Calculated properties

Compound & Space group & Method & Shear elastic modulus [GPa] & Tensile modulus [GPa] & ν & ρ [g/cm^3] & Inverse volume compressibility [GPa] & Ranganathan–Ostoja-Starzewski anisotropy index & experimental value \\
\hline
CaAl2GeO6 & R-3 & DFT-r2SCAN & 77.2 & 194 & 0.26 & 3.82 & 127 & 2.4 & - \\
Ni2ZrY & P21/m & DFT-r2SCAN & 30.1 & 82.5 & 0.37 & 6.78 & 106 & 0.49 & - \\
NbPd9Al2 & P4/mmm & DFT-r2SCAN & 74.4 & 197 & 0.33 & 10.3 & 190 & 0.91 & - \\
ZnAu4Y5 & P4/mmm & DFT-r2SCAN & 35.5 & 93.9 & 0.32 & 9.39 & 87.3 & 0.05 & - \\
Pd6MnV & P4/mmm & DFT-r2SCAN & 67.0 & 178 & 0.33 & 10.5 & 169 & 1.5 & - \\
SnCd6O8 & Fm-3m & DFT-r2SCAN & 50.4 & 134 & 0.33 & 7.44 & 132 & 0.02 & - \\
Ba3CrO6 & Cmc21 & DFT-r2SCAN & 15.6 & 40.9 & 0.32 & 4.61 & 36.1 & 0.34 & - \\
Hf3AlN2 & P63/mmc & DFT-r2SCAN & 140 & 338 & 0.21 & 11.5 & 192 & 0.06 & - \\
HfCu2Te2Se & C2/m & DFT-r2SCAN & 25.7 & 65.5 & 0.27 & 7.42 & 46.4 & 0.40 & - \\
RhMnSrAs2 & I-4m2 & DFT-r2SCAN & 30.0 & 78.7 & 0.31 & 6.50 & 67.8 & 0.57 & - \\
C18H20O8P2Pb & C2 & r2SCAN+rVV10 & 10.0 & 25.9 & 0.30 & 2.22 & 19.2 & 3.3 & - \\
AuGe2 & C2/c & DFT-r2SCAN & 16.0 & 44.5 & 0.39 & 8.44 & 58.4 & 3.1 & - \\
Sn9CaSr2 & P4/mmm & DFT-r2SCAN & 26.5 & 66.8 & 0.26 & 6.38 & 46.5 & 0.10 & - \\
Pt2Ni3 & R-3m & DFT-r2SCAN & 105 & 272 & 0.30 & 14.6 & 222 & 0.48 & - \\
Zn3NiY3 & Imm2 & DFT-r2SCAN & 22.0 & 59.7 & 0.36 & 5.80 & 68.1 & 1.1 & - \\
NaFeSe2O8 & C2/m & r2SCAN+U & 29.2 & 70.5 & 0.21 & 3.78 & 31.1 & 1.8 & - \\
Ba3Sr3Sb2P4 & P-62m & r2SCAN+rVV10 & 21.5 & 54.8 & 0.28 & 4.30 & 40.8 & 0.09 & - \\
Bi2La4SbN2 & C2/m & r2SCAN+rVV10 & 24.6 & 63.6 & 0.29 & 7.20 & 50.2 & 0.48 & - \\
Al3ZnIr4 & R-3m & DFT-r2SCAN & 135 & 342 & 0.27 & 14.2 & 248 & 0.02 & - \\
Pd3CrSr2As4 & P-4m2 & DFT-r2SCAN & 28.1 & 76.1 & 0.35 & 6.98 & 86.5 & 0.43 & - \\
Ba2CaIn2Bi4 & C2/m & r2SCAN+rVV10 & 14.4 & 37.3 & 0.30 & 7.33 & 29.6 & 2.1 & - \\
InNi2Ba & P63/mmc & DFT-r2SCAN & 21.0 & 56.4 & 0.34 & 6.57 & 57.0 & 1.7 & - \\
perovskite PuCrO3 & - & r2SCAN+U & 96.8 & 249 & 0.29 & 9.97 & 195 & 0.15 & density 9.727 g/cm³ (perovskite, from unit-cell volume) \\
AlSeBr7 & Pc & r2SCAN+rVV10 & 4.5 & 12.0 & 0.33 & 3.67 & 11.3 & 1.7 & - \\
Rh2Ni3Y & Cmmm & DFT-r2SCAN & 80.0 & 210 & 0.31 & 8.95 & 183 & 0.09 & - \\
AlCuGe & F-43m & DFT-r2SCAN & 41.6 & 110 & 0.32 & 5.71 & 102 & 0.91 & - \\
Al2ZnTi9 & P4/mmm & DFT-r2SCAN & 64.7 & 162 & 0.25 & 4.63 & 109 & 0.73 & - \\
C18H13Br & P-1 & r2SCAN+rVV10 & 4.1 & 11.0 & 0.33 & 1.57 & 10.7 & 1.8 & - \\
BaCuP & P-6m2 & DFT-r2SCAN & 41.5 & 102 & 0.23 & 5.53 & 63.4 & 0.11 & - \\
AlNi9Cr2 & P4/mmm & DFT-r2SCAN & 102 & 260 & 0.28 & 8.32 & 193 & 1.1 & - \\
La2RhGe6 & P-3m1 & DFT-r2SCAN & 47.1 & 119 & 0.27 & 7.49 & 83.2 & 0.27 & - \\
rock-salt lutetium monoselenide & - & DFT-r2SCAN & 32.2 & 86.7 & 0.34 & 9.57 & 93.1 & 9.0 & - \\